compound & symmetry & functional & remark & result \\
\hline
intermetallic IrBi2 & C2/m, no. 12 & r2SCAN & without LO-TO splitting & maximum zone-center phonon frequency (no LO-TO splitting) 170 cm^-1 \\
Li$_{3}$PO$_{4}$ & I$\bar{4}$2m & r2SCAN-L & doubtful & harmonic mean of the directional hole effective masses 5.494 m₀ \\